First-principles data

A Pb atom occupying an In lattice site (Pb_In) (6-fold site) in a sheet of In3Se4 (1 of 12 replaced) was studied in HSE, where its density of states within about 0.4 eV of the Fermi energy equals 0.158 states/eV per atom. Within HSE, hexagonal HfB2 is found to have a density of states within about 0.4 eV of the Fermi energy of 0.087 states/eV per atom. Within r²SCAN, an Al atom occupying a Sn lattice site (Al_Sn) in a sheet of NbSn2S6 (1 of 8 replaced) is found to have a density of states within about 0.4 eV of the Fermi energy of 0.218 states/eV per atom. Within r²SCAN, a neutral Mo-on-W antisite defect (Mo_W) (8-fold site) in Ta2W3Mo2 [C2/m, No. 12] (simulation box of 28 atoms) is found to have a density of states within about 0.4 eV of the Fermi energy of 0.518 states/eV per atom. Ti5Al2C2N [R-3m, No. 166] was studied in HSE, where its density of states within about 0.4 eV of the Fermi energy equals 0.305 states/eV per atom. Within r²SCAN, a Ru atom occupying a Nb lattice site (Ru_Nb) (7-fold site) in Nb5Se4 [I4/m, No. 87] (1 of 15 replaced) is found to have a density of states within about 0.4 eV of the Fermi energy of 0.550 states/eV per atom. Within r²SCAN+D3(BJ), CaYRhPd [F-43m, No. 216] is found to have a density of states within about 0.4 eV of the Fermi energy of 0.421 states/eV per atom. A neutral Sn vacancy in Nb2Sn [I4/mmm] (27-atom cell) was studied in GGA-PBEsol, where its density of states within about 0.4 eV of the Fermi energy equals 0.738 states/eV per atom. Within HISS, a substitutional Fe atom (Fe_Ag) in hcp Ag [P63/mmc, No. 194] (1 of 36 replaced) is found to have a density of states within about 0.4 eV of the Fermi energy of 0.219 states/eV per atom, a spin polarization near the Fermi level of -2.25 % and a largest atomic spin magnetic moment of 3.805 μ_B. Within r²SCAN+SOC, Y2Pt4CuGe3 [P-4m2, No. 115] is found to have a density of states within about 0.4 eV of the Fermi energy of 0.504 states/eV per atom. Within r²SCAN, a neutral Sc vacancy (V_Sc) in Sc3Hf5N8 [R-3m, No. 166] (simulation box of 32 atoms) is found to have a density of states within about 0.4 eV of the Fermi energy of 0.197 states/eV per atom. Within HSE, a Ni atom occupying a Rh lattice site (Ni_Rh) in RhSi2 [C2/m, No. 12] (1 of 12 replaced) (remark: doubtful) is found to have a density of states within about 0.4 eV of the Fermi energy of 0.183 states/eV per atom. Within DFT-LDA, ZrZn3 [P63/mmc, No. 194] is found to have a density of states within about 0.4 eV of the Fermi energy of 0.404 states/eV per atom. A Ga atom occupying an In lattice site (Ga_In) in Mg6RhIn2 [P31m, No. 157] (1 of 12 replaced) was studied in HSE12 (remark: doubtful), where its density of states within about 0.4 eV of the Fermi energy equals 0.301 states/eV per atom. A substitutional Cr atom (Cr_Ir) in fcc Ir [Fm-3m, No. 225] (1 of 27 replaced) was studied in HSE, where its density of states within about 0.4 eV of the Fermi energy equals 0.602 states/eV per atom. A Ti atom occupying a Mn lattice site (Ti_Mn) (site 2 of 2) in CrMn3S6 [R-3, No. 148] (1 of 9 replaced) was studied in r²SCAN, where its density of states within about 0.4 eV of the Fermi energy equals 0.364 states/eV per atom, its spin polarization near the Fermi level equals 90.70 %, its total magnetization of the cell equals 24 μ_B and its largest atomic spin magnetic moment equals 4.171 μ_B. A neutral P vacancy (V_P) (5-fold site) in Sr2Cu4GeP3 [P-4m2, No. 115] (simulation box of 40 atoms) was studied in r²SCAN+SOC, where its density of states within about 0.4 eV of the Fermi energy equals 0.273 states/eV per atom. MgLa2Zn4In3 [C222, No. 21] was studied in MS0, where its density of states within about 0.4 eV of the Fermi energy equals 0.371 states/eV per atom. A neutral Mg vacancy (Vac_Mg) in MgVRuCo [F-43m, No. 216] (simulation box of 32 atoms) was studied in r²SCAN, where its density of states within about 0.4 eV of the Fermi energy equals 0.489 states/eV per atom. A Zr atom occupying a Ti lattice site (Zr_Ti) in TiV3In2C2 [P3m1, No. 156] (1 of 4 replaced) was studied in mBEEF, where its density of states within about 0.4 eV of the Fermi energy equals 0.603 states/eV per atom. Within HSE12s, a Ca atom occupying a Sr lattice site (Ca_Sr) (16-fold site) in Sr3Ag11 [C2/m, No. 12] (1 of 6 replaced) is found to have a density of states within about 0.4 eV of the Fermi energy of 0.308 states/eV per atom. Within HSE, a neutral Ga-on-Sc antisite defect (Ga_Sc) in Sc3GaO [Pm-3m, No. 221] (simulation box of 40 atoms) is found to have a density of states within about 0.4 eV of the Fermi energy of 0.499 states/eV per atom. Within r²SCAN+rVV10, Ti6V6MnCu2 [Fmmm, No. 69] is found to have a density of states within about 0.4 eV of the Fermi energy of 1.154 states/eV per atom. Within HISS, a Zr atom occupying a Ti lattice site (Zr_Ti) in Ti2RuAu [P4/mmm, No. 123] (1 of 16 replaced) is found to have a density of states within about 0.4 eV of the Fermi energy of 0.506 states/eV per atom.